formula, space group, case, functional, remark, result, measured
NaMn3O6 (sodium manganese oxide), C2/m, "(010)-oriented surface, film 12.6 angstroms in thickness", GGA-PBEsol, -, largest local spin magnetic moment μ_spin 3.116 μ_B, -
Ge2OF4, Cc, "neutral missing fluorine atom (V(F)) (site 4 of 4), cell size N_atoms = 28", HSE06 hybrid DFT, doubtful: the result may have an error that comes from the set-up or the analysis, largest local spin magnetic moment μ_spin 0.136 μ_B, -
TiMo2CrN4, Cm, -, HSE06 hybrid DFT, -, largest local spin magnetic moment μ_spin 2.455 μ_B, -
Mg2Hg4MnZnTe8, I-42m, -, GGA-PBEsol, -, largest local spin magnetic moment μ_spin 4.242 μ_B; alloy formation enthalpy from the P-4m2 parent compounds MgHg2ZnTe4 and MgHg2MnTe4 -3.295 meV per atom, -
double perovskite MgLa2IrO6, -, "(010)-oriented surface, film 5.6 angstroms in thickness", r2SCAN meta-GGA, -, largest local spin magnetic moment μ_spin 0.505 μ_B, -
AlVNb2O8 (aluminum vanadium niobium oxide), Cm, -, WC, -, largest local spin magnetic moment μ_spin 1.657 μ_B, -
Gd3AlO (gadolinium aluminum oxide), C222, -, HISS, -, largest local spin magnetic moment μ_spin 7.094 μ_B, -
SrMnTeO6, P312, "(11-20) surface, 10.2 Å film", r²SCAN+rVV10, -, largest local spin magnetic moment μ_spin 2.602 μ_B, -
BaSrCrO4 (barium strontium chromium oxide), P21/m, "(010)-oriented surface, film 5.8 angstroms in thickness", r2SCAN meta-GGA, -, largest local spin magnetic moment μ_spin 1.561 μ_B, -
NiAsO4, I41md, -, HSE06 hybrid DFT, -, largest local spin magnetic moment μ_spin 1.096 μ_B, -
K2NiO2, -, "(110) film, about 11 Å thick, with Mn for the outermost Ni", GGA-PBEsol, "doubtful: differences from other cells or methods may come from unequal k-meshes, smearings or other settings", largest local spin magnetic moment μ_spin 3.364 μ_B, -
MnGa2O4 (manganese gallate), I-4, -, SCAN+rVV10, -, largest local spin magnetic moment μ_spin 4.481 μ_B, "MnGa2O4 (spinel, Fd-3m): ordered moment 3.6 μB (for Mn, Mn2+ on tetrahedral A sites, neutron diffraction)"
YCuMnTe3, Cmcm, "sheet, 2 layers", HSE06 hybrid DFT, -, largest local spin magnetic moment μ_spin 4.512 μ_B, -
fergusonite lanthanum niobate, -, "vanadium substituting for lanthanum, substitution level 1/4", GGA-PBEsol, "doubtful: differences from other cells or methods may come from unequal k-meshes, smearings or other settings", largest local spin magnetic moment μ_spin 1.607 μ_B, -
CuTa2O6 (copper(II) tantalate), P-1, "(001)-oriented surface, film 5.9 angstroms in thickness", rMS-RPBEl, not the ground state, largest local spin magnetic moment μ_spin 0.685 μ_B, -
Hf2FeIr2CoGa2, P-4m2, "neutral missing cobalt atom (V(Co)), cell size N_atoms = 32", N12, -, largest local spin magnetic moment μ_spin 0.842 μ_B, -